DFT results

1. In2AlN3 (space group P3m1), neutral O interstitial, 24-atom cell: HSE06@PBE calculated largest spacing between adjacent energy levels near the Fermi level 1.428 eV, calculated energy separation between the highest filled and lowest empty states 1.428 eV
2. titanium monosilicide, (100)-oriented slab, about 11 Å thick, with hafnium in place of the outermost titanium: LDA+SOC work function φ 3.82 eV